{"compound": "ordered YSn₀.₅Ge₀.₅", "space_group": "P2₁/m", "method": "r2SCAN", "mean interband ε2 from 800 to 2500 nm": 19}
{"compound": "Ca2PdZn3Al4", "space_group": "P-4m2", "method": "r2SCAN", "states at the Fermi level per eV per atom of its element (Ca 3d)": 0.43, "states at the Fermi level per eV per atom of its element (Pd 4d)": 0.25, "states at the Fermi level per eV per atom of its element (Zn 3d)": 0.013, "states at the Fermi level per eV per atom of its element (Al 3p)": 0.49}
{"compound": "ordered Y₃SiSe₀.₅S₁.₅", "space_group": "C2/m", "method": "r2SCAN", "remark": "metallic, and in good metals electrons carry most of the heat", "bulk over shear modulus": 1.49, "longitudinal sound speed [km/s]": 5.79, "transverse sound speed [km/s]": 3.44, "mean sound speed [km/s]": 3.81, "Debye temperature [K]": 399, "minimum lattice thermal conductivity [W/(m K)]": 0.87}
{"compound": "LaCoZn", "space_group": "C2/m", "method": "r2SCAN", "nearest neighbours (Co–Co) [Å]": 2.33, "nearest neighbours (Co–Zn) [Å]": 2.46, "nearest neighbours (La–Co) [Å]": 2.64}
{"compound": "Ba₂ZnBiAs", "space_group": "P2₁/m", "method": "r2SCAN+rVV10", "volume [Å³ per atom]": 35.5}
{"compound": "ZnSnO3", "space_group": "R-3c", "method": "r2SCAN", "electrons per atom (filled shells, Zn 3d)": 9.9, "band centre from the valence band top (filled shells, Zn 3d) [eV]": -4.38, "electrons per atom (filled shells, Sn 5s)": 0.6, "band centre from the valence band top (filled shells, Sn 5s) [eV]": -6.57, "electrons per atom (filled shells, Sn 5p)": 0.9, "band centre from the valence band top (filled shells, Sn 5p) [eV]": -4.02}
{"compound": "Y₄ZnTe", "space_group": "Pnma", "method": "r2SCAN", "volume [Å³ per atom]": 27.4}
{"compound": "Ca₃Pd₃Al₈", "space_group": "C2/m", "method": "r2SCAN", "absorption of a small sphere in water (400 to 700 nm) [μm²/μm³]": 16, "absorption of a small sphere in water (700 to 1350 nm) [μm²/μm³]": 4.1}
{"compound": "RbKCdPb", "space_group": "Ama2", "method": "r2SCAN shifted to the HSE06 gap", "refractive index at long wavelengths": 3.63, "electronic permittivity": 13.2, "refractive index at 589 nm": 3.17, "birefringence at long wavelengths": 0.875, "birefringence at 589 nm": 1.582, "onset of direct absorption at 1 per μm [eV]": 0.62}
{"compound": "NaTl₂In₃Br₆", "space_group": "C2/m", "method": "r2SCAN+rVV10", "mean Bader basin volume (Na) [Å³]": 9.8, "mean Bader basin volume (Tl) [Å³]": 32.2, "mean Bader basin volume (In) [Å³]": 31.4, "mean Bader basin volume (Br) [Å³]": 38.7}
{"compound": "C₁₆H₃₉NaO₆Si₃", "space_group": "R3", "method": "r2SCAN+rVV10", "field gradient Vzz (Na) [×10²¹ V/m²]": 0.118, "field gradient's asymmetry (Na)": 0.00, "quadrupole coupling size (Na) [MHz]": 0.297, "highest NQR line (Na) [MHz]": 0.148, "field gradient Vzz (Si) [×10²¹ V/m²]": 5.51, "field gradient's asymmetry (Si)": 0.74}
{"compound": "Ba₂La₂Ge₄O₁₃", "space_group": "C2/c", "method": "r2SCAN shifted to the HSE06 gap", "refractive index at 589 nm (perpendicular to the bc plane)": 1.82, "refractive index at 589 nm (along c)": 1.83, "refractive index at 589 nm (along b)": 1.85}
{"compound": "PuAlSiH", "space_group": "P6̄m2", "method": "r2SCAN", "states at the Fermi level [per eV per atom]": 0.074}
{"compound": "Sr2UNpO6", "space_group": "P21/c", "method": "r2SCAN+U", "sizes of spin moments (with spin-orbit coupling, U) [μB]": 1.56, "sizes of spin moments (with spin-orbit coupling, Np) [μB]": 2.48, "net spin moment (with spin-orbit coupling) [μB per formula unit]": 4.76}
{"compound": "LaMgPtAu", "space_group": "R3m", "method": "r2SCAN", "permittivity at 633 nm (ε1)": -4.0, "permittivity at 633 nm (ε2)": 15}
{"compound": "DyTl₃", "space_group": "Pm3̄m", "method": "r2SCAN", "interband ε2 (3 eV)": 10, "interband ε2 (5 eV)": 5.9}
{"compound": "C₂₂H₁₄N₄O₄", "space_group": "P1̄", "method": "r2SCAN+rVV10", "energy above hull [meV/atom]": 414, "cohesive energy [eV/atom]": 5.26, "density [g/cm³]": 1.49}
{"compound": "BaCaMn₂O₅", "space_group": "P4/mmm", "method": "r2SCAN+U", "bulk modulus [GPa]": 138}
{"compound": "RbAg₂MnCl₆", "space_group": "P1̄", "method": "r2SCAN+U+rVV10", "mean Bader basin volume (Rb) [Å³]": 28.2, "mean Bader basin volume (Ag) [Å³]": 17.8, "mean Bader basin volume (Mn) [Å³]": 11.1, "mean Bader basin volume (Cl) [Å³]": 29.5}
{"compound": "Ba₂Pt₄Zn₃Ge", "space_group": "P4̄m2", "method": "r2SCAN", "states at the Fermi level [per eV per atom]": 0.55}
{"compound": "SrRhPdSb2", "space_group": "P4/nmm", "method": "r2SCAN", "states at Fermi level with spin-orbit coupling [per eV per atom]": 0.48}
{"compound": "ordered Na₀.₅Li₀.₅ZnBr₃", "space_group": "C2/c", "method": "r2SCAN+rVV10", "electron density of states mass [m_e]": 0.38, "effective density of conduction states at 300 K [per cm³]": 5.8e+18, "distance to the next conduction band [eV]": 0.81, "hole mass [m_e]": 1.7, "hole density of states mass [m_e]": 4.3, "effective density of valence states at 300 K [per cm³]": 2.2e+20}
{"compound": "VNi4Ge", "space_group": "C2/m", "method": "r2SCAN", "net magnetic moment [μB per atom]": 0.00}
{"compound": "YbBr₂", "space_group": "Pnnm", "method": "r2SCAN+rVV10", "shear modulus [GPa]": 12.5, "Young's modulus [GPa]": 32.5, "Poisson ratio": 0.30, "density [g/cm³]": 5.81, "hydrostatic bulk modulus [GPa]": 26.8, "universal anisotropy index": 1.5}
{"compound": "NaIn₂WF₈", "space_group": "C2/m", "method": "HSE06", "sizes of the largest moments within atomic spheres (W) [μB]": 0.92}
{"compound": "Hf₄W₂Al₃C₃", "space_group": "C2/c", "method": "r2SCAN", "mean Bader charge (Hf) [e]": 1.56, "mean Bader charge (W) [e]": 0.14, "mean Bader charge (Al) [e]": -0.23, "mean Bader charge (C) [e]": -1.95}
{"compound": "VOI2", "space_group": "Immm", "method": "r2SCAN+U+rVV10", "mean Bader basin volume (V) [Å³]": 9.5, "mean Bader basin volume (O) [Å³]": 14.0, "mean Bader basin volume (I) [Å³]": 38.8}
{"compound": "YV2Ru2", "space_group": "I4/mmm", "method": "r2SCAN", "wavelength (dip in reflectance) [nm]": 630, "reflectance (dip in reflectance) [%]": 49}
{"compound": "MoRhP", "space_group": "Pnma", "method": "r2SCAN", "mean Bader basin volume (Mo) [Å³]": 13.5, "mean Bader basin volume (Rh) [Å³]": 14.3, "mean Bader basin volume (P) [Å³]": 12.8}
{"compound": "Y2Ni3AlSi4", "space_group": "P-4m2", "method": "r2SCAN", "interband ε2 (0.5 eV)": 51, "interband ε2 (0.75 eV)": 28, "interband ε2 (1 eV)": 21, "interband ε2 (1.25 eV)": 13, "interband ε2 (1.5 eV)": 14, "interband ε2 (2 eV)": 17}
{"compound": "BaSrLaWO₆", "space_group": "P1̄", "method": "HSE06", "calculated least direct gap [eV]": 1.26}
{"compound": "Sr₂Zn₂Si", "space_group": "C2/m", "method": "r2SCAN", "width of hyperbolic range [eV]": 0.00, "mean interband ε2 from 800 to 2500 nm": 22}